Simulation summary

Within DFT-HSE06, the (001) face of ScTi$_{3}$ (space group Pmmn, orthorhombic) (t$_{film}$ = 20.9 Å) is found to have a work function φ of 3.37 eV.
Within DFT (LDA), neutral Se$_{\mathrm{Mo}}$ (next to 6 S) in Mo$_{3}$SnS$_{5}$Se$_{3}$ (space group P3m1, trigonal) (36-atom host supercell, chemical potentials taken from the elemental phases) (remark: doubtful: it includes the strain energy of another functional's geometry) is found to have a formation energy of 4.65 eV.
The (10-10) surface of La3RhNi2Sn3 (space group P-62m) (19.2 Å film) was studied in DFT-PBEsol, where its work function φ equals 2.76 eV.
A (010) film of Hf2TiIrO8 (about 10 Å thick ({110} on the underlying tetragonal axes), with S for the outermost O) was studied in DFT-PBEsol, where its calculated bandgap energy equals 0.00 eV.
Within DFT-r2SCAN, Ti$_{3}$Fe$_{2}$Ru$_{4}$Si$_{3}$ (space group Imm2, orthorhombic) is found to have a formation energy per atom of -0.79 eV per atom.
A (10-10) film of BaSr2Au6 (about 7 Å thick ({11-20} on the underlying hexagonal axes)) was studied in WC, where its electronic DOS in a window of about ±0.2 eV centered on the Fermi energy equals 0.265 states/eV per atom.
Within r²SCAN+D3(BJ), the (100) surface of Nb2In5 (space group P4/mbm) (5.0 Å film) is found to have an electronic DOS in a window of about ±0.2 eV centered on the Fermi energy of 0.710 states/eV per atom.
Within DFT-r2SCAN, PdAsN (space group P213) is found to have a V/N of 13.5 Å3/atom.
W$_{\mathrm{Hf}}$ (18-fold site) in Hf$_{2}$Ni$_{12}$P$_{7}$ (space group P-6, hexagonal) (substituted fraction x = 1/4) was studied in DFT-r2SCAN, where its cell parameter a equals 8.927 Å, its lattice parameter c equals 3.516 Å, its mean dopant-site bond length (CN = 18) equals 2.902 Å and its ΔV/V (per-atom volumes) equals -1.014 %.
The (10-10) face of In$_{5}$AlAs$_{6}$ (space group P31m, trigonal) (t$_{film}$ = 6.4 Å) was studied in r²SCAN+D3(BJ), where its ionisation energy equals 5.40 eV.
Within DFT-HSE06, the (110) face of CdHgTe$_{2}$ (space group I-42d, tetragonal) (t$_{film}$ = 9.2 Å) is found to have an average distance from each atom to its closest neighbor of 2.780 Å, an extent of the slab's atomic coordinates along the surface normal of 7.464 Å and a shortest nearest-neighbor distance of 2.772 Å.
Within DFT-HSE06, P$_{\mathrm{S}}$ (site 3 of 3) in Zn$_{6}$S$_{5}$Te (space group R3, rhombohedral) (substituted fraction x = 1/20) (remark: doubtful) is found to have a net μ$_{spin}$ per cell of 1 Bohr magnetons.